Computed values

Within DFT-LDA, a (001) slab of UMn4P2 in P4_2/mnm, tetragonal (8.9-Å-thick slab) (remark: doubtful) is found to have a work function of 4.26 eV.
Within r2SCAN meta-GGA, Ba2CuO3 in Immm, orthorhombic is found to have a lattice constant a of 3.797 Å, a lattice constant b of 4.117 Å and a lattice constant c of 13.07 Å.
Within HSE06 hybrid DFT, Pb substituting for Ga (next to 1 P and 3 Sb) in InGa4P2Sb3 in Cm (1 in 12) (remark: doubtful: it includes the strain energy of another functional's geometry) is found to have a substitution energy of 1.77 eV.
HoNiGe2 in Cmcm, orthorhombic was studied in r2SCAN meta-GGA, where its magnetic moment equals 0.95 μB per atom.